Na3Tl3IrO8 (space group R-3m) by r2SCAN meta-GGA → sizes of spin moments (with spin-orbit coupling, Ir) 0.07 μB, net spin moment (with spin-orbit coupling) 0.16 μB per formula unit
CsRbIrF6 (space group P312) by r2SCAN meta-GGA → sizes of spin moments (with spin-orbit coupling, Ir) 0.07 μB, net spin moment (with spin-orbit coupling) 0.15 μB per formula unit
Ag2IrF6 (space group C2/m) by r2SCAN meta-GGA → sizes of spin moments (with spin-orbit coupling, Ir) 0.08 μB, net spin moment (with spin-orbit coupling) 0.18 μB per formula unit
Rb2IrBr2Cl4 (space group I4/mmm) by r²SCAN+rVV10 → sizes of spin moments (with spin-orbit coupling, Ir) 0.20 μB, net spin moment (with spin-orbit coupling) 0.42 μB per formula unit
Cu2AuF8 (space group P-1) by r²SCAN+U+rVV10 → sizes of spin moments (with spin-orbit coupling, Cu) 1.00 μB, net spin moment (with spin-orbit coupling) 2.98 μB per formula unit
K2Os(OH)6 (space group P-1) by r2SCAN meta-GGA → sizes of spin moments (with spin-orbit coupling, Os) 0.99 μB
YIrF7 (space group P21/c) by r2SCAN meta-GGA → sizes of spin moments (with spin-orbit coupling, Ir) 0.07 μB
CaIrTeO6 (space group P-31c) by r2SCAN meta-GGA → sizes of spin moments (with spin-orbit coupling, Ir) 0.30 μB
CsIrHBr6 (space group P1) by r²SCAN+rVV10 → sizes of spin moments (with spin-orbit coupling, Ir) 0.03 μB
URuSi (space group Pnma) by r2SCAN meta-GGA → sizes of spin moments (with spin-orbit coupling, U) 1.84 μB
Tl2Hg2NiCl8 (space group C2/m) by r²SCAN+U+rVV10 → sizes of spin moments (with spin-orbit coupling, Ni) 1.68 μB
K2IrBr2Cl4 (space group I4/mmm) by r²SCAN+rVV10 → sizes of spin moments (with spin-orbit coupling, Ir) 0.12 μB, net spin moment (with spin-orbit coupling) 0.26 μB per formula unit